Computed values

1. non-crystalline In–Ga–Zn oxide with [In]:[Ga]:[Zn] = 1:1:2, Zn atom (neighbours O at 1.91, 1.98 and 2.05 Å; nearest metal In at 3.00 Å; 2.16 Å from the defect) at an O vacancy with one H 4.7 Å away (charge 0; as H on metal; the missing O was bonded to 1 In and 2 Zn; the metals nearest to the vacant site are In at 1.6 Å, Zn at 2.2 Å, Zn at 2.4 Å, Zn at 3.1 Å and Ga at 3.4 Å): r²SCAN (remark: not checked against measurements; a learned potential made the glass; it may ionize in a larger cell; the isotropic part lacks core polarization; this form is never the stable one in HSE06) isotropic ⁶⁷Zn hyperfine coupling 92.0 MHz, principal ⁶⁷Zn hyperfine value (smallest in size) 86.0 MHz, principal ⁶⁷Zn hyperfine value (middle in size) 89.0 MHz, principal ⁶⁷Zn hyperfine value (largest in size) 102 MHz
2. amorphous oxide of In and Zn in the atomic ratio 1:3, Zn atom (neighbours O at 1.93 and 1.93 Å; H at 1.66 Å; nearest metal Zn at 2.58 Å; 1.64 Å from the defect) at an O vacancy holding one H (charge 0; as H on metal; the missing O was bonded to 1 In and 3 Zn; nearest metals Zn at 1.6 Å, In at 2.1 Å, Zn at 2.1 Å, Zn at 2.1 Å and Zn at 3.1 Å): r²SCAN (remark: not checked against measurements; a learned potential made the glass; it may ionize in a larger cell; the isotropic part lacks core polarization; this form is never the stable one in HSE06) isotropic ⁶⁷Zn hyperfine coupling 102 MHz, principal ⁶⁷Zn hyperfine value (smallest in size) 92.0 MHz, principal ⁶⁷Zn hyperfine value (middle in size) 96.0 MHz, principal ⁶⁷Zn hyperfine value (largest in size) 119 MHz
3. amorphous oxide of Ga and Zn in the atomic ratio 2:1, Zn atom (neighbours O at 1.89, 1.93 and 1.96 Å; nearest metal Zn at 2.90 Å; 2.07 Å from the defect) at an O vacancy (charge +1; the missing O was bonded to 2 Ga and 1 Zn; nearest metals Ga at 1.7 Å, Ga at 1.7 Å, Zn at 2.1 Å, Zn at 3.6 Å and Zn at 3.8 Å): LAK on r2SCAN geometries (remark: not checked against measurements; a learned potential made the glass; the isotropic part lacks core polarization; this form is never the stable one in HSE06) isotropic ⁶⁷Zn hyperfine coupling -11.1 MHz, principal ⁶⁷Zn hyperfine value (smallest in size) -4.6 MHz, principal ⁶⁷Zn hyperfine value (middle in size) -13.4 MHz, principal ⁶⁷Zn hyperfine value (largest in size) -15.4 MHz
4. amorphous oxide of Ga and Zn in the atomic ratio 1:1, Zn atom (neighbours O at 1.92, 1.99 and 2.04 Å; nearest metal Ga at 2.54 Å; 1.7 Å from the defect) at an O vacancy with one H 2.5 Å away (charge 0; as H on metal; the missing O was bonded to 1 Ga and 2 Zn; the metals nearest to the vacant site are Ga at 1.6 Å, Zn at 1.7 Å, Zn at 2.3 Å, Ga at 3.2 Å and Ga at 3.4 Å): LAK on r2SCAN geometries (remark: not checked against measurements; a learned potential made the glass; the isotropic part lacks core polarization; this form is never the stable one in HSE06) isotropic ⁶⁷Zn hyperfine coupling 361 MHz, principal ⁶⁷Zn hyperfine value (smallest in size) 346 MHz, principal ⁶⁷Zn hyperfine value (middle in size) 349 MHz, principal ⁶⁷Zn hyperfine value (largest in size) 387 MHz
5. amorphous oxide of Ga and Zn in the atomic ratio 1:2, Zn atom (neighbours O at 1.98, 2.09 and 2.10 Å; H at 1.75 Å; nearest metal Ga at 2.74 Å; 1.68 Å from the defect) at an O vacancy holding one H (charge 0; as H on metal; the missing O was bonded to 2 Ga and 1 Zn; nearest metals Zn at 1.7 Å, Ga at 2.1 Å, Ga at 2.1 Å, Ga at 3.4 Å and Zn at 3.4 Å): LAK on r2SCAN geometries (remark: not checked against measurements; a learned potential made the glass; it may ionize in a larger cell; the isotropic part lacks core polarization; this form is never the stable one in HSE06) isotropic ⁶⁷Zn hyperfine coupling 33.1 MHz, principal ⁶⁷Zn hyperfine value (smallest in size) 27.8 MHz, principal ⁶⁷Zn hyperfine value (middle in size) 29.8 MHz, principal ⁶⁷Zn hyperfine value (largest in size) 41.6 MHz